Calculated properties

Q: What does RPBE-D3(0) on r2SCAN+rVV10 geometries give for one H2 molecule on free-standing graphene with a six-atom hole (one ring) whose 6 rim atoms each carry one H (remark: r2SCAN+rVV10 missed its lab check on the few such cases measured)?
A: The physisorption energy (negative if bound) is -0.093 eV.

Task: estimate the RPBE-D3//r2SCAN+rVV10 result for AlMe2Cl adsorbed on Ge(100)-(2×1), with one OH and one H on each dimer, and every OH on the same side of the row (coverage 0.78 × 10¹⁴ cm⁻², molecular state) (remark: not checked against measurements).
Answer: adsorption energy relative to half a free dimethylaluminium chloride molecule, [AlMe2Cl]2 -1.03 eV

Q: What does RPBE-D3//r2SCAN+rVV10 give for AlMe3 adsorbed on Si(100)-(2×1), with one OH and one H on each dimer, and every OH on the same side of the row (coverage 0.85 × 10¹⁴ cm⁻², molecular state) (remark: not checked against measurements; at best metastable, as a reacted form is lower in r2SCAN+rVV10)?
A: The adsorption energy referenced to half a gas-phase Al2Me6 dimer is -0.62 eV.

Task: estimate the RPBE//r2SCAN+rVV10 result for the reaction GaCl(g) → GaCl* (adsorption of a growth species) on bare GaN(11-20) (surface cell area 1.14 nm²) (remark: not checked against measurements).
Answer: adsorption energy E$_{ads}$ (negative if bound) -0.91 eV

Q: What does vdW-DF2 give for trimethylaluminium on clean Ag(111) (coverage 0.87 × 10¹⁴ cm⁻², molecular state) (remark: the same calculation in r2SCAN+rVV10 missed its lab check)?
A: The adsorption energy referenced to half a gas-phase Al2Me6 dimer is -0.21 eV.

Task: estimate the RPBE-D3(0) on r2SCAN+rVV10 geometries result for one O$_{2}$ molecule on a defect-free, unsupported hexagonal SiO$_{2}$ bilayer membrane (remark: r2SCAN+rVV10 missed its lab check on the few such cases measured).
Answer: physisorption energy (negative if bound) -0.099 eV and energy in the potential well inside the pore with respect to the isolated gas species 0.063 eV

Task: estimate the rev-vdW-DF2//r2SCAN+rVV10 result for AlMe3 adsorbed on bare monoclinic HfO2(-111) (coverage 0.76 × 10¹⁴ cm⁻², molecular state) (remark: not checked against measurements).
Answer: adsorption energy referenced to half a gas-phase Al2Me6 dimer -1.54 eV

Task: estimate the rev-vdW-DF2 on r2SCAN+rVV10 geometries result for one N2 molecule on free-standing monolayer h-BN with a triangular nine-atom hole (six B and three N) whose 9 rim atoms each carry one H (remark: r2SCAN+rVV10 missed its lab check on the few such cases measured).
Answer: physisorption energy (negative if bound) -0.137 eV

Q: What does vdW-DF2 give for trimethylaluminium on clean Cu(100) (coverage 0.99 × 10¹⁴ cm⁻², molecular state) (remark: the same calculation in r2SCAN+rVV10 missed its lab check)?
A: The adsorption energy referenced to half a gas-phase Al2Me6 dimer is -0.25 eV.

Task: estimate the HSE06-D3//r2SCAN+rVV10 result for AlMe2Cl adsorbed on AlN(10-10), with one F on each top Al and one H on each top N (coverage 1.08 × 10¹⁴ cm⁻², molecular state) (remark: not checked against measurements).
Answer: adsorption energy relative to half a free dimethylaluminium chloride molecule, [AlMe2Cl]2 -0.52 eV

Task: estimate the r2SCAN+rVV10 result for AlMe3 adsorbed on hydroxylated wurtzite ZnO(10-10), with 3.0 terminal OH, 3.0 bridging OH and 3.0 H2O per nm² (coverage 0.75 × 10¹⁴ cm⁻², molecular state) (remark: not checked against measurements; a bond of the surface opens).
Answer: adsorption energy referenced to half a gas-phase Al2Me6 dimer -1.07 eV